Computed values

DFT-PBE gives TiBiFe2O6 (space group R3, #146) (biaxial ε∥ = +1.5%, (0001) plane) a total magnetic moment per atom of 0.0 μB per atom.